DFT results

otherwise clean Si(001)-2×1 with its in-plane lattice constant strained by +1.5%, reaction SiH2Cl* → SiHCl* + H* (decomposition of an adsorbed fragment; the group's H moves to a surface Si atom that is two bonds from its site) at the two atoms of one dimer (Si-SiH2Cl and Si-Cl), 2.44 nm² supercell by r2SCAN+rVV10 (remark: a bare dimer is flat rather than buckled in some state; on this stretched face a flat dimer may be lower; the reference surface relaxed to a lower form) → H-Si distance at the transition state (a bond that the reaction forms) 1.62 Å, Si-H distance at the transition state (a bond that the reaction breaks) 2.00 Å, lower bound on the transition state's imaginary frequency 755 cm-1